First-principles data

With r2SCAN+rVV10, we obtain for a wurtzite-structured AlN(0001) thin film with ruthenium (0001) top and bottom electrodes shorted together (8 cation planes thick, hcp Ru strained to fit the film, abrupt single-domain model, with 1 N added for each outermost cation at its top interface, polarized away from the top interface) (remark: not checked against measurements) a mid-film out-of-plane polarization as a fraction of the bulk value of 100 %.
With r2SCAN+rVV10, we obtain for a wurtzite-structured Zn0.67Mg0.33O(0001) thin film with hafnium (0001) top and bottom electrodes shorted together (8 cation planes across the film, ordered cation sublattice with zigzag chains of the minority species, film's in-plane lattice imposed on hcp Hf, no domain walls) (remark: not checked against measurements; an interface reacted; a band edge is near the Fermi level in r2SCAN+rVV10, so carriers may spill into the film) a mid-film out-of-plane polarization as a fraction of the bulk value of 100 %.
Calculations on an MFM capacitor at 0 V (ferroelectric: Pca21 Hf0.5Zr0.5O2 (111), both electrodes: Pt (111)) (6 cation planes thick, ordered alloy, fcc Pt strained to fit the film, abrupt single-domain model, polarization counted from cubic fluorite, with Y in place of all the outermost cations and 1/2 O removed for each outermost cation at its top interface, polarized away from the top interface) with r2SCAN+rVV10 (remark: not checked against measurements) yield a mid-film out-of-plane polarization as a fraction of the bulk value of 68 %.
With r2SCAN+rVV10, we obtain for (001)-oriented polar orthorhombic Hf0.5Zr0.5O2 (space group Pca2_1) between short-circuited titanium-terminated TiN(111) electrodes (8 cation planes thick, ordered alloy, rock-salt TiN strained to fit the film, single domain, polarization counted from cubic fluorite, with Si in place of all the outermost cations at its top interface, polarized toward the top interface) (remark: not checked against measurements; an interface reacted) a mid-film out-of-plane polarization as a fraction of the bulk value of 90 %.
With r2SCAN+rVV10, we obtain for a tetragonal P4mm BaTiO3(001) ferroelectric capacitor with Fe(001) electrodes under short-circuit boundary conditions (16 cation planes thick, ending in TiO2 below and BaO above, bcc Fe strained to fit the film, abrupt single-domain model, polarized away from the top interface) (remark: not checked against measurements; carriers spilled into the film in r2SCAN+rVV10, so barriers and fields reflect a pinned band edge, not the interface) a mid-film out-of-plane polarization as a fraction of the bulk value of 94 %.